Simulation summary

SnPtSe4, 2D sheet, uniaxial strain εyy = +2.4%, y in-plane and ⊥ shortest lattice vector / PBE / ionization potential: 5.49 eV
MoTe2, sheet / RPBE / ionization potential: 4.79 eV
GdLuBr6, sheet / PBE / ionization potential: 7.51 eV
CuGaBr4, 2D sheet, biaxially strained in plane by +1% / optB88-vdW / ionization potential: 5.60 eV
ordered Sn0.5Ge0.5SSe, 2D sheet, uniaxial strain εxx = +1%, x ∥ shortest lattice vector / WC / ionization potential: 5.88 eV
ordered Cd0.5Zn0.5F2, 2D sheet, uniaxial strain εxx = +1.2%, x ∥ shortest lattice vector / PBE+SOC / ionization potential: 8.65 eV
ordered WS0.5Se1.5, 2D sheet / PW91 (remark: doubtful) / ionization potential: 5.16 eV
PbSnO2, 2D sheet, biaxially strained in plane by +0.8% / LDA / ionization potential: 4.82 eV
WS2, 2D sheet / PW91 / ionization potential: 5.79 eV
Sn2CO2, sheet, +1.5% biaxial strain in its plane / WC / ionization potential: 7.14 eV
ordered In0.5Ga0.5S0.5Se0.5, 2D sheet, biaxially strained in plane by +0.5% / PBE0@PBE (remark: doubtful) / ionization potential: 6.80 eV
ordered InSe0.5S0.5, 2D sheet / PBE (remark: doubtful) / ionization potential: 6.23 eV
CdP2SnS6, 2D sheet / optB88-vdW / ionization potential: 6.09 eV
GeSe, 2D sheet / PBE (remark: doubtful) / ionization potential: 6.06 eV
GeSb2Te4, 2D sheet / LAK (remark: doubtful) / ionization potential: 4.72 eV
SnCdTe2, sheet / vdW-DF-cx (remark: doubtful) / ionization potential: 5.13 eV